* yttrium aluminium monoclinic (Y$_{4}$Al$_{2}$O$_{9}$), compare: mixture: PBEsol against the same mixture relaxed again PBEsol energy relative to the mixture of competing phases 43 meV per atom
* monoclinic RbNaZrS$_{3}$ in C2/c: r2SCAN+rVV10 magnetic moment per atom 0.00 μ_B/atom
* tetragonal W$_{5}$Mn$_{4}$Ru in P4/mmm: r²SCAN ρ 14.55 g/cm³, formation energy with respect to competing phases 320 meV per atom, atomisation energy per atom 5.65 eV atom⁻¹, density of states at the Fermi energy 0.78 per eV per atom
* Zn2SnS4 in I-42m: r2SCAN+rVV10 mean atomic volume 22.0 Å³/atom
* rhombohedral Sc$_{2}$Mn$_{2}$Fe$_{15}$ in R$\bar{3}$m: r²SCAN B$_{0}$ 134 GPa
* HfTiC2 in R-3m: the RPA on formation and cohesion (on r2SCAN's orbitals) atomisation energy per atom within the random phase approximation (RPA) 7.24 eV atom⁻¹
* orthorhombic Ca$_{5}$Ga$_{2}$Sb$_{6}$ (010) in Pbam: r2SCAN+rVV10 γ$_{surf}$ 0.76 J/m2
* BaNiIr2 in R3m: r²SCAN B$_{0}$ 102 GPa